DFT results

PBEsol ΔSCF on HSE06 geometries run on nitrided SiO2 on Si0.75Ge0.25(110) strained to Si, mean line of the regular Si atoms inside the Si0.75Ge0.25 in a stack (remark: one small model of the interface) finished: binding energy Eb of silicon 2p electrons from the top of the Si₀.₇₅Ge₀.₂₅ valence band, anchored to one experimental line = 99.80 eV
PBEsol ΔSCF on r²SCAN geometries run on amorphous SiO2 between TaN(001) electrodes with 4.0 more O per nm², Si atom (bonded to 4 O at 1.60 to 1.63 Å; 5.4 Å into the amorphous SiO2 from the electrode's outer plane) in a stack (remark: atoms' shifts narrowly missed their lab check; one small model of the interface; the oxide's binding energies are probably too high) finished: Si 2p BE (vs. EF, calibrated to one measured line) = 103.28 eV
PBEsol ΔSCF on HSE06 geometries run on HfO2/SiO2 on Si(001) (model 2), mean line of the regular Si atoms inside the Si in a stack (remark: one small model of the interface) finished: Si 2p binding energy relative to the Si valence band maximum, calibrated to one measured line = 99.61 eV
PBEsol ΔSCF on r²SCAN geometries run on amorphous SiO₂ capacitor with W(110) electrodes and 1.8 excess O atoms per nm², Si atom (bonded to 3 O at 1.61 to 1.69 Å and 1 Si at 2.39 Å; 2.6 Å into the amorphous SiO2 from the electrode's outer plane) in a stack (remark: atoms' shifts narrowly missed their lab check; one small model of the interface; the stack has a lower, rebuilt form; the oxide's binding energies are probably too high) finished: Si 2p BE (vs. EF, calibrated to one measured line) = 101.99 eV
r²SCAN ΔSCF run on amorphous SiO₂ capacitor with Ru(0001) electrodes and 1.1 excess O atoms per nm², Si atom (bonded to 3 O at 1.63 to 1.67 Å and 1 Si at 2.49 Å; 1.3 Å from the defect's centre; 4.4 Å into the amorphous SiO2 from the electrode's outer plane) at an O vacancy (3.8 Å into the amorphous SiO2 from the electrode's outer plane) in a stack (remark: atoms' shifts narrowly missed their lab check; one small model of the interface; the oxide's binding energies are probably too high) finished: Si 2p BE (vs. EF, calibrated to one measured line) = 102.60 eV
LAK ΔSCF on r²SCAN geometries run on amorphous SiO₂ layer between (001)-oriented TiN electrodes with an additional 1.7 oxygen atoms per square nanometre, Si atom (bonded to 4 O at 1.60 to 1.68 Å; 3.3 Å into the amorphous SiO2 from the electrode's outer plane) in a stack (remark: atoms' shifts narrowly missed their lab check; one small model of the interface; the oxide's binding energies are probably too high) finished: Si 2p BE (vs. EF, calibrated to one measured line) = 104.33 eV
LAK ΔSCF on r²SCAN geometries run on amorphous SiO₂ capacitor with Mo(110) electrodes and 1.8 excess O atoms per nm², Si atom (bonded to 4 O at 1.60 to 1.62 Å; 5.2 Å into the amorphous SiO2 from the electrode's outer plane) in a stack (remark: atoms' shifts narrowly missed their lab check; one small model of the interface; the stack has a lower, rebuilt form; the oxide's binding energies are probably too high) finished: Si 2p BE (vs. EF, calibrated to one measured line) = 103.86 eV
HSE06 ΔSCF run on SiO2 on the polar faces of 4H-SiC (model 4), mean line of the regular Si atoms inside the 4H-SiC in a stack (remark: one small model of the interface) finished: Si 2p core-level binding energy referenced to the VBM of 4H-SiC and calibrated against one experimental peak = 99.23 eV
r²SCAN ΔSCF run on a-HfO₂/a-SiO₂ between TiN(001) electrodes with 1.7 extra O atoms per nm², Si atom (bonded to 4 O at 1.63 to 1.67 Å; 2.3 Å from the defect's centre; 3.5 Å into the amorphous SiO2 from the electrode's outer plane) at interstitial H (2.3 Å into the amorphous SiO2 from the electrode's outer plane) in a stack (remark: atoms' shifts narrowly missed their lab check; one small model of the interface; the oxide's binding energies are probably too high) finished: Si 2p BE (vs. EF, calibrated to one measured line) = 104.17 eV
PBEsol ΔSCF on HSE06 geometries run on compressively strained SiO₂/Si(001) (1.5% biaxial), mean line of the regular Si atoms inside the Si in a stack (remark: one small model of the interface) finished: Si 2p binding energy relative to the Si valence band maximum, calibrated to one measured line = 99.63 eV